DFT results

Crystal & Symmetry & Case & Functional & Remark & Result \\
\hline
Hf2Ti3CN4(110) slab & I4mm & thickness t = 4.4 Å & hybrid DFT (HSE06) & - & calculated energy gap 0.00 eV \\
CuAuSn(110) slab & F-43m & thickness t = 4.3 Å & DFT (r2SCAN) & - & surface energy per unit area 0.87 J/m² \\
BaSrCaRuO6 & F-43m & - & r²SCAN+D3(BJ) & not the ground state; doubtful: the cell and its end members may not have kept one structure & formation energy referenced to the Fm-3m phases of Ba2CaRuO6 and Sr2CaRuO6 3.586 meV/atom \\
VMo4GeSi2 & C2/c & zinc incorporated on the germanium sublattice, site fraction 1/4 & DFT (r2SCAN) & - & unit-cell parameter a 10.83 Å; lattice constant b 9.697 Å; c 4.826 Å; mean distance between the dopant and its 10 nearest neighbours 2.613 Å; ΔV/V (per-atom volumes) -0.209 % \\